First-principles data

SiO2(101) (α-cristobalite, 4.9 single silanols/nm²), reaction O-SnBr3* + NH3 → O-SnBr2(NH2)* + HBr (co-reactant's ligand exchange; following O-H* + SnBr4 → O-SnBr3* + HBr; the grafted Sn is bonded to one O of the surface), cell area 1.63 nm² / HSE06-D3(BJ)//r2SCAN+rVV10 with a CCSD(T) cluster correction (remark: r2SCAN+rVV10 missed its lab check on barriers) / E(TS) − E(adsorbed reactants): 1.60 eV / ΔE_TS (vs. separated reactants): 0.43 eV / E_a,rev (from adsorbed products): 0.10 eV / overall energy barrier including desorption (largest rise from any state to a subsequent one): 1.87 eV
β-Si3N4(0001) with 6.0 OH and 6.0 NH per nm², etch step (*N)Si(OH)3 + H2O(g) + H2O(g) → *NH + H2O(g) + Si(OH)4(g) (H2O breaking the last Si-N back bond, with a second H2O as the proton's relay; once the site has reacted with 2 H2O), 1.50 nm² cell / HSE06-D3(BJ)//r2SCAN+rVV10 with a ωB97M-V cluster correction (remark: r2SCAN+rVV10 missed its lab check on barriers; a higher saddle may lie on the way; the reference surface relaxed to a lower form; the surface is metastable, as it has a lower form) / E(TS) − E(adsorbed reactants): 2.15 eV / ΔE_TS vs. isolated reactants: 1.04 eV / reverse barrier height measured from the adsorbed product state: 2.51 eV